Task: estimate the DFT (LDA) result for Ca₂RhPt₃Si₄ (calcium rhodium platinum silicide) (P-4m2).
Answer: DOS near EF (about ±0.4 eV) 0.419 states/eV per atom

Q: What does BEEF-vdW give for the (100) facet of BiAlO₃ (bismuth aluminum oxide) (Pnma) (thickness t = 8.1 Å) (remark: doubtful: it includes the strain energy of another functional's geometry)?
A: The surface formation energy is 0.95 J/m2.

Task: estimate the HISS result for a neutral fluorine vacancy (site 3 of 6) in NaCuZr₂F₁₁ (sodium copper zirconium fluoride) (P-1) (cell size N_atoms = 30).
Answer: calculated maximum gap around the Fermi energy 2.873 eV, calculated energy gap between occupied and unoccupied states 0.265 eV, total spin moment ms of the cell 1 Bohr magnetons and maximum site-projected spin moment 0.883 Bohr magnetons

Q: What does TASK give for a neutral scandium antisite on the rhodium site in intermetallic ScRhZn₄ (F-43m) (cell size N_atoms = 24) (remark: doubtful)?
A: The total spin moment ms of the cell is 0.370 Bohr magnetons and the maximum site-projected spin moment is 0.091 Bohr magnetons.

Q: What does DFT-PBEsol give for a neutral lanthanum antisite on the gold site in AuLaSrSTe₂ (Cmcm) (36-site supercell, all Δμ = 0 relative to the elemental phases)?
A: The formation energy E_f is 0.02 eV.

Task: estimate the hybrid DFT (HSE06) result for a neutral Ir vacancy (site 6 of 8) in TaVIr2Ge2 (Pm) (48-atom cell).
Answer: calculated maximum gap around the Fermi energy 0.915 eV, calculated energy gap between occupied and unoccupied states 0.915 eV, total spin moment ms of the cell 1 Bohr magnetons and maximum site-projected spin moment 1.658 Bohr magnetons

Q: What does DFT-PBEsol give for Y10CdAg (I4/mmm)?
A: The DOS near EF (about ±0.4 eV) is 1.407 states/eV per atom, the Voigt–Reuss–Hill shear modulus is 25.17 GPa, the VRH Young's modulus is 63.97 GPa, the maximum zone-centre phonon frequency ω_max of the modelled cell is 151.2 cm^-1, the ΔE_mix vs. P4/mmm Y₅Ag and P4/mmm Y₅Cd is 2.356 meV per atom and the Poisson's ratio νH in the Hill approximation is 0.271.

Q: What does hybrid DFT (HSE06) give for neutral interstitial carbon in intermetallic RhCo₃ (P6₃/mmc) (cell size N_atoms = 24) (remark: doubtful: the cells may be in different spin or electronic states, so their differences needn't come from the stated change)?
A: The DOS near EF (about ±0.4 eV) is 0.349 states/eV per atom, the spin polarization near the Fermi level is -37.81 %, the total spin moment ms of the cell is 41.04 Bohr magnetons and the maximum site-projected spin moment is 2.185 Bohr magnetons.